Relaxed structures from a DFT study of these cases:
- bulk polar (Pca21) Hf0.5Zr0.5O2; ordered alloy, stress-free
- bulk rutile RuO2; stress-free
- a shorted capacitor of polar (Pca21) Hf0.5Zr0.5O2 (001) between O-ended RuO2(100) electrodes; 8 cation planes thick, ordered alloy, rutile RuO2 strained to fit the film, abrupt single-domain model

They can include metastable forms, forms that only their symmetry keeps from distorting, and reference structures, such as a clean host or a free molecule. Many lattices were held, and may come from another functional. Learned potentials proposed many of the starting structures, and made any amorphous part.

A periodic stack of film and electrode (24 Hf, 153 O, 30 Ru and 24 Zr atoms), relaxed in r2SCAN+rVV10 with its third lattice vector free:
231
Lattice="5.2453 0 0 0.0046 15.1053 0 0.2134 -3.7165 32.1122" pbc="T T T"
Hf 0.025 4.808 0.023
Zr 2.6 7.574 0.034
O 0.792 6.621 0.603
O 3.528 5.85 0.739
O 3.455 11.175 0.684
O 0.8 11.619 0.676
O 1.364 1.429 1.012
O 4.047 13.998 1.036
O 4.18 3.328 1.121
O 1.421 9.032 1.119
O 4.069 8.635 1.226
O 1.468 14.033 1.172
O 1.49 3.952 1.284
Hf 0.104 12.71 2.299
Hf 0.223 7.674 2.421
Zr 2.77 10.081 2.405
Zr 2.699 -0.032 2.499
Hf 0.354 2.619 2.548
Zr 2.893 4.986 2.513
O 4.525 0.97 3.071
O 2.009 6.696 3.12
O 4.65 5.991 3.224
O 4.524 11.087 3.195
O 1.866 11.733 3.164
O 1.922 1.579 3.449
O 3.948 3.605 3.748
O 3.861 8.703 3.697
O 1.218 9.037 3.683
O 3.801 13.724 3.662
O 1.156 14.065 3.652
O 1.311 4.021 3.8
Hf 5.098 10.044 4.947
Hf 5.108 -0.015 4.951
Hf 5.136 4.996 5.031
Zr 2.513 7.702 4.974
Zr 2.457 12.698 4.95
Zr 2.518 2.683 5.102
O 3.398 0.962 5.725
O 3.363 5.978 5.688
O 0.746 6.694 5.71
O 3.349 11.027 5.677
O 0.723 11.714 5.724
O 0.716 1.652 5.777
O 4.077 8.676 6.225
O 1.435 9.065 6.223
O 4.088 13.718 6.222
O 1.436 14.107 6.213
O 4.082 3.649 6.308
O 1.422 4.037 6.314
Zr 2.836 -0.03 7.516
Hf 0.206 7.721 7.498
Zr 2.817 10.071 7.503
Hf 0.212 12.755 7.5
Hf 0.207 2.658 7.569
Zr 2.832 5.029 7.555
O 1.977 1.689 8.23
O 1.961 6.733 8.217
O 4.596 11.064 8.21
O 1.959 11.778 8.224
O 4.574 0.985 8.296
O 4.594 6.028 8.255
O 3.889 8.695 8.741
O 1.249 -0.981 8.792
O 3.894 3.655 8.823
O 1.259 4.038 8.815
O 1.25 9.081 8.757
O 3.903 13.718 8.791
Zr 2.511 7.701 10.033
Hf 5.129 10.071 10.006
Hf 5.108 -0.031 10.083
Zr 2.504 2.641 10.08
Hf 5.117 4.993 10.058
Zr 2.486 12.772 10.066
O 3.362 11.038 10.681
O 3.369 0.955 10.811
O 0.724 1.675 10.771
O 3.379 6.007 10.789
O 0.734 6.683 10.764
O 0.751 11.737 10.806
O 4.086 8.696 11.235
O 1.431 4.025 11.324
O 1.425 9.058 11.272
O 1.43 -0.972 11.359
O 4.074 3.653 11.359
O 4.074 13.707 11.359
Hf 0.169 7.694 12.524
Zr 2.792 10.112 12.485
Hf 0.212 2.654 12.603
Zr 2.804 4.986 12.592
Hf 0.256 12.799 12.63
Zr 2.871 -0.015 12.681
O 1.916 6.707 13.225
O 1.978 1.719 13.287
O 4.567 11.096 13.27
O 1.987 11.776 13.296
O 4.636 0.971 13.356
O 4.483 6.113 13.476
O 3.857 8.734 13.694
O 1.234 9.046 13.795
O 3.964 -1.419 13.925
O 1.308 -0.959 13.927
O 3.888 3.65 13.902
O 1.226 4.058 13.856
Zr 2.524 7.704 14.992
Hf 5.078 10.062 14.981
Zr 2.462 2.632 15.178
Hf 5.015 4.939 15.185
Zr 2.525 12.769 15.229
Hf 5.103 -0.087 15.265
O 3.361 0.937 15.731
O 0.908 11.557 15.757
O 1.11 6.441 15.869
O 0.869 1.47 16.117
O 3.947 8.798 16.144
O 3.61 11.222 16.124
O 3.724 6.316 16.206
O 1.165 3.92 16.319
O 1.313 8.942 16.31
O 3.949 -1.35 16.511
O 1.311 -1.172 16.468
O 3.84 3.728 16.476
Hf 5.228 7.672 17.404
Zr 2.364 5.228 17.484
Hf 5.223 12.35 17.511
Zr 2.579 0.077 17.73
Zr 2.652 9.872 17.702
Hf 0.251 2.684 17.821
O 3.977 1.33 18.322
O 0.564 6.018 18.336
O 1.685 11.463 18.388
O 1.952 3.598 18.632
O 3.767 8.45 18.593
O 5.289 -1.359 18.819
O 4.274 11.007 18.757
O 1.183 1.114 18.907
O 1.123 8.641 18.88
O 2.736 -1.309 19.171
O 2.957 6.046 19.223
O 4.566 3.619 19.341
Ru 1.294 6.855 20.103
Ru 4.747 9.4 20.076
Ru 2.884 11.973 20.051
Ru 1.126 -0.643 20.166
Ru 4.684 1.798 20.23
Ru 2.964 4.297 20.231
O 4.955 7.652 20.921
O 3.114 10.165 20.852
O 1.35 -2.388 20.985
O 4.783 0.053 21.031
O 3.089 2.529 21.041
O 1.365 5.108 20.993
O 3.945 -2.471 21.509
O 2.288 7.647 21.51
O 0.511 10.19 21.478
O 2.172 0.049 21.6
O 0.446 2.556 21.647
O 3.987 5.101 21.602
Ru 2.129 9.434 22.35
Ru 3.892 6.912 22.382
Ru 0.318 11.921 22.406
Ru 3.763 -0.726 22.464
Ru 2.04 1.798 22.489
Ru 0.33 4.348 22.456
O 3.756 8.707 23.217
O 1.96 11.195 23.247
O 5.392 -1.434 23.312
O 3.639 1.036 23.341
O 1.938 3.597 23.306
O 0.243 6.151 23.26
O 2.879 6.134 23.849
O 1.139 8.691 23.839
O 4.555 3.575 23.922
O 4.576 11.206 23.893
O 2.755 -1.428 23.951
O 1.009 1.071 23.961
Ru 2.953 4.351 24.746
Ru 1.286 6.898 24.691
Ru 4.773 9.433 24.706
Ru 1.134 -0.706 24.814
Ru 4.63 1.794 24.8
Ru 2.942 11.902 24.766
O 4.946 7.668 25.509
O 1.308 -2.496 25.639
O 1.357 5.108 25.574
O 3.151 10.139 25.596
O 4.75 0.013 25.684
O 3.03 2.579 25.655
O 3.996 5.164 26.142
O 2.324 7.656 26.144
O 0.39 2.572 26.235
O 3.923 -2.516 26.293
O 2.118 0.034 26.301
O 0.538 10.099 26.25
Ru 0.308 4.374 27.03
Ru 3.972 6.98 26.956
Ru 1.982 1.837 27.128
Ru 2.192 9.394 27.092
Ru 0.344 11.86 27.137
Ru 3.727 -0.749 27.168
O 0.271 6.16 27.8
O 1.843 3.639 27.928
O 3.859 8.694 27.922
O 5.337 -1.502 28.007
O 3.521 1.005 28.016
O 1.991 11.139 28.018
O 2.995 6.236 28.403
O 4.443 3.728 28.523
O 1.247 8.521 28.537
O 0.831 1.119 28.555
O 2.702 -1.443 28.671
O 4.632 11.108 28.654
Ru 4.46 1.948 29.344
Ru 2.81 4.543 29.342
Ru 1.37 6.647 29.287
Ru 1.013 -0.637 29.394
Ru 4.917 9.283 29.402
Ru 2.994 -3.256 29.484
O 2.985 2.857 30.341
O 5.118 7.47 30.282
O 3.326 9.993 30.37
O 1.205 5.103 30.532
O 1.433 -2.333 30.565
O 4.481 0.153 30.577
O 1.775 0.405 30.923
O 0.863 9.926 30.906
O 3.74 5.274 30.966
O 3.983 -2.617 31.289
Zr 2.875 -0.981 31.81
Hf 0.404 -3.561 31.905
Hf 5.25 6.245 31.953
Zr 2.649 9.073 32.005
